Calculated properties

According to transition-state theory on HSE06-D3(BJ)//r²SCAN+rVV10 with a CCSD(T) cluster correction, the etch step (*O)2SiF2 + HF(g) + iPrOH(g) → (*O)SiF3 + *OH + CH3(CH(CH3)(OH))(g) (HF breaking the Si-O back bond, with iPrOH as the proton's relay; once the site has reacted with 1 HF) on amorphous SiO2 with a surface OH density of 4.1 nm⁻² (Si center, neighbors before reaction F (1.57 Å), F (1.58 Å), O (1.60 Å) and O (1.61 Å), scission of the 1.61 Å bond, 1.45 nm² cell) (remark: r2SCAN+rVV10 missed its lab check on barriers; one patch of a glass that a learned potential made; one site of one small amorphous model; the products lie above the transition state; the surface is metastable, as it has a lower form) has a log10 of the rate constant of crossing the barrier in s⁻¹ (from the adsorbed state, 25 °C) of 1.4, a log10 of the rate constant of crossing the barrier in s⁻¹ (from the adsorbed state, 250 °C) of 6.3 and a log10 of the rate constant of crossing the barrier in s⁻¹ (from the adsorbed state, 600 °C) of 8.9.